Simulation summary

* CrSiTe3 (space group R-3), P substituting for Te, 1 in 18: PBE+D3(BJ) theoretical electronic gap between occupied and empty levels 0.090 eV
* GeSiC(010) slab (space group C2/m), 3.4 Å thick layer: DFT-PBE (remark: doubtful) work function Φ 3.81 eV
* indium gallium aluminum arsenide (InGaAlAs3) (space group P3m1): DFT-r2SCAN theoretical max. energy gap near EF 0.627 eV, theoretical electronic gap between occupied and empty levels 0.627 eV
* Sn2GeSeTe2 (space group P3m1): DFT-PBEsol atomic volume 27.9 Å³/atom
* RbNiFeAs2 (space group I-4m2), (100) surface, 7.6 Å film: DFT-PBE (remark: doubtful) work function Φ 3.64 eV
* InI (indium monoiodide), (010)-oriented film, thickness ≈ 12 Å, K substituted for the outermost In: DFT-r2SCAN theoretical minimum direct band gap 1.635 eV
* TiCoNi2Al2 intermetallic (space group Amm2): DFT-PBEsol DOS within ~0.2 eV of EF 0.629 states/eV per atom
* lithium zinc oxide (Li6ZnO4) (space group P42/nmc), Cu_Zn defect, 1 in every 4 substituted: DFT-PBE ΔE_sub 2.29 eV